Calculated properties

Formula  Symmetry  System  Theory  Remark  Debye temperature from elastic constants [K]
tetragonal NaPoSeS  I-4m2  1 + 1 superlattice  PET-MAD-S 1.6 (machine-learned potential)  -  224.8
monoclinic TaTiSi4  P2/c  2 + 2 superlattice  DFT-PBEsol  -  597.0
AlGaTe2  P4/mmm  1 + 1 superlattice  DFT-PBEsol  -  237.8
SrCaO2  R-3m  1 + 1 superlattice  DFT (r2SCAN)  -  528.2
NbMoAs2  Imm2  1 + 1 superlattice  PET-MAD-S 1.6 (machine-learned potential)  -  437.1
orthorhombic Ag2BiSb  Pmma  1 + 1 superlattice  PET-OMAD-S (machine-learned potential)  doubtful: it relaxed to a cell whose proportions differ from the given one's by over 8%  159.4
TaAsP  Cm  -  PET-OMAD-S (machine-learned potential)  -  401.7
rhombohedral RbCsKCu3P2  R3m  1 + 1 superlattice  PET-OMat-S+D3(BJ) (machine-learned potential)  -  166.2
RhCo4  C2/m  -  PET-OMat-S (machine-learned potential)  -  434.5
NaCdInS3  Cm  -  PET-OMat-S (machine-learned potential)  -  209.6
hexagonal Ni6SnSb  P-6m2  1 + 1 superlattice  PET-OMat-S (machine-learned potential)  -  353.9
monoclinic FeRuN4  P2/m  1 + 1 superlattice  PET-OMat-S (machine-learned potential)  -  829.3